First-principles data

At the r2SCAN with HSE06 band edges level, Ag on Ti's site in Ag2Ti4O9 [C2/m] (site 4i at 0.3 0 0.61) (remark: further charges may be stable) shows an unpaired electron count at charge -2 of 1 and an unpaired electron count at charge -3 of 0.00. According to r²SCAN, the (010) face of Al$_3$Co$_5$ [Cmmm] (top layer Co$_2$Al$_2$, then Co$_3$Al) has a work function of 4.75 eV. At the r²SCAN level, Vac$_{\mathrm{Ti}}$-mediated Mg$_{\mathrm{Ti}}$ diffusion in TiO$_2$ [I4$_1$/amd] (anatase, charge state -6) (remark: The guest and the vacancy have formal charges of one sign, so they may repel, and be kept together only by the definition) shows a migration energy along [0 1 0] of 2.08 eV, a peak energy of the highest guest-atom jump of 1.94 eV and an upper limit on E$_{mig}$ for 3D diffusion of 2.38 eV. At the r2SCAN+rVV10 with HSE06 band edges level, Co$_{\mathrm{Sn}}$ in Sn$_2$CdMgAs$_4$ [I-4] (2d site at (0, 0.5, 0.75)) shows a FWHM at 300 K of the luminescence from electron capture by a centre of charge 0 of 0.20 eV.